Calculated properties

compound & system & theory & remark & result \\
\hline
V_O in low-density a-InGaZnO$_{4}$ (5.53 g/cm³) & 168-atom sample no. 6 & hybrid DFT (HSE06) & a learned potential made the glass; not checked against measurements & effective long-range hopping barrier with the deepest site as energy zero, charge +2 1.33 eV \\
interstitial hydrogen in amorphous indium gallium oxide (In:Ga = 1:1) & 180-atom sample no. 6 & DFT (r2SCAN) & a learned potential made the glass; the activation energy is too high, to judge by measurements & effective long-range hopping barrier with the deepest site as energy zero, charge +1 1.45 eV \\